Computed values

Pu$_2$Se$_3$ [No. 62] | r2SCAN+rVV10 | computed band gap: 0.00 eV
AuSc$_5$Se$_4$ [No. 87] | HSE | computed band gap: 0.00 eV
F$_8$KPuSn$_2$ [No. 2] | r2SCAN+U | computed band gap: 2.15 eV
F$_8$Mn$_2$NaV [No. 65] | HSE | computed band gap: 3.40 eV
ScTi$_2$Zn$_9$ [No. 166] | r²SCAN | computed band gap: 0.00 eV
Ba$_2$BiS$_5$Zn [No. 36] | HSE | computed band gap: 0.00 eV
In$_3$Na$_3$O$_8$Ru [No. 166] | HSE | computed band gap: 2.10 eV
SrAs [P-6m2] | HSE | computed band gap: 0.51 eV
defect antifluorite FeLi$_5$O$_4$ | HSE | computed band gap: 4.54 eV
Cl$_4$CsMnTl [No. 11] | HSE | computed band gap: 4.58 eV
NaS$_2$Tl [No. 166] | HSE | computed band gap: 1.53 eV
GaSe$_8$Ti$_4$ [No. 216] | HSE | computed band gap: 0.87 eV
Hf$_4$N$_3$S [No. 194] | HSE | computed band gap: 0.00 eV
Br$_4$Hg$_7$P$_6$ [No. 14] | HSE | computed band gap: 2.34 eV
AgBiMgTe3 [P21/m] | HSE | computed band gap: 0.24 eV
O$_2$V [No. 2] | HSE | computed band gap: 2.20 eV; vs expt.: O2V (monoclinic M1, P21/c): band gap = 0.7 eV (approximate, insulating phase below 68 C)